{"compound": "HgPaCl4", "space_group": "Imma", "method": "r²SCAN+rVV10", "average net Bader charge per Hg atom [e]": 0.03, "average net Bader charge per Pa atom [e]": 2.49, "average net Bader charge per Cl atom [e]": -0.63}
{"compound": "Ti2Cr4Si3C3", "space_group": "No. 15", "method": "r2SCAN meta-GGA", "average net Bader charge per Ti atom [e]": 1.55, "average net Bader charge per Cr atom [e]": 0.95, "average net Bader charge per Si atom [e]": -0.69, "average net Bader charge per C atom [e]": -1.62}
{"compound": "Y5Bi4P", "space_group": "No. 87", "method": "r²SCAN+rVV10", "intensity reflection coefficient at 450 nm [%]": 39, "intensity reflection coefficient at 550 nm [%]": 40, "intensity reflection coefficient at 633 nm [%]": 39, "intensity reflection coefficient at 650 nm [%]": 39}
{"compound": "K3Y2NpTe6", "space_group": "No. 12", "system": "237Np Mössbauer effect", "method": "r²SCAN+rVV10", "Np Mössbauer shift δ (w.r.t. NpAl2) [mm/s]": 25}